- (001) CLa$_5$S$_4$ surface (No. 87): r2SCAN (remark: on (001)) r2SCAN N$_2$(g) dissociative chemisorption barrier 0.00 eV
- (010) BaGeNa surface (No. 63): LDA surface energy σ 0.26 J/m²
- (110) CuGe$_3$Y$_3$ surface (No. 44): r2SCAN surface energy σ 1.06 J/m²
- PTi$_3$ (No. 63): r2SCAN cell volume per atom 15.5 Å3/atom